Computed values

BaB₅O₇N in P2₁
functional: r2SCANh
mean atomic volume: 8.3 Å³/atom

Ag₂PdAl in P4/nmm
functional: r2SCAN
mean atomic volume: 15.9 Å³/atom

BiMnO2F in Cc
functional: r2SCAN+rVV10
G: 26 GPa
E: 69 GPa

Ti5W3In2 in P4/mmm
functional: r2SCAN
remark: the magnetic order is undecided
magnetization M: 0.03 Bohr magnetons per atom

Cu₂CdO₄ in Fd3̄m
functional: r2SCAN
theoretical density: 6.40 g/cm³
energy above the lowest-energy combination of other phases: 90 meV atom⁻¹
cohesive energy: 3.67 eV atom⁻¹

Al2VO4 in P21/m
functional: r2SCAN+U
theoretical density: 4.18 g/cm³
energy above the lowest-energy combination of other phases: 49 meV atom⁻¹

Mg₂ZrAu in C2/m
functional: r2SCAN
E_form: -0.34 eV atom⁻¹

FeSnAs in P4/nmm
functional: r2SCAN+rVV10
remark: the magnetic order is undecided
magnetization M: 0.86 Bohr magnetons per atom

Co3Cu5 in Pmmm
functional: r2SCAN
bulk modulus B_0: 177 GPa

FeNi₂Ge₃(101) surface in Pnma
functional: r2SCAN
surface energy per unit area: 1.61 J/m2

ZrCoPdIn in F4̄3m
functional: PBEsol
E_form: -0.46 eV atom⁻¹

CoAlBO₄ in Pnma
functional: r2SCAN+U
E_form: -2.56 eV atom⁻¹

scandium sesquiselenide in R3̄c
functional: r2SCAN+rVV10
magnetization M: 0.00 Bohr magnetons per atom

Al₂NbO₅ in P1̄
functional: r2SCAN+rVV10
theoretical density: 4.37 g/cm³
energy above the lowest-energy combination of other phases: 55 meV atom⁻¹
cohesive energy: 6.68 eV atom⁻¹

HfMnZn2 in P3m1
functional: r2SCAN
magnetization M: 0.67 Bohr magnetons per atom

Li₂Y₂Ge₂Mo₉O₂₄ in P3m1
functional: r2SCAN+rVV10
theoretical density: 5.56 g/cm³
energy above the lowest-energy combination of other phases: 60 meV atom⁻¹
cohesive energy: 5.95 eV atom⁻¹
electronic DOS g(E_F): 0.21 per eV per atom